Calculated properties

When the (100) surface of SnSi2CGe2 (Imm2) (7.5 Å film) is calculated with GGA-PBEsol (remark: doubtful), the DOS near EF (about ±0.2 eV) is 0.233 states/eV per atom.

We ran r2SCAN meta-GGA on the (010) Ti6C5N surface (C2/m) (4.5 Å film) and found that its DOS near EF (about ±0.2 eV) is 0.465 states/eV per atom.

We ran r2SCAN meta-GGA on the (11-20) Ti2CN surface (R-3m) (9.0 Å film) and found that its DOS near EF (about ±0.2 eV) is 0.433 states/eV per atom.

We ran GGA-PBEsol on TiMoGe2Si2 (C2) and found that its DOS near EF (about ±0.2 eV) is 0.463 states/eV per atom.

When a two-dimensional (2D) nanosheet of TiPtSe2Te2 (Cm) (2 layers) is calculated with DFT-LDA, the DOS near EF (about ±0.2 eV) is 0.274 states/eV per atom.

We ran GGA-PBEsol on the (100) surface of Pt2Mo-type VNi2 (Immm) (6.2 Å film) and found that its DOS near EF (about ±0.2 eV) is 1.161 states/eV per atom.

When the (010) MnFe2Co surface (Imm2) (8.1 Å film) is calculated with r2SCAN meta-GGA, the DOS near EF (about ±0.2 eV) is 0.802 states/eV per atom, the spin polarization near the Fermi level is -56.26 % and the largest atomic spin magnetic moment is 3.633 μ_B.

We ran rSCAN on platinum digermanide (Pnnm) and found that its DOS near EF (about ±0.2 eV) is 0.354 states/eV per atom.